Computed values

Formula & Symmetry & Method & Remark & me* [mₑ] \\
\hline
SnSi2Ge3 & Cc, No. 9 & PBE & doubtful & 0.13 \\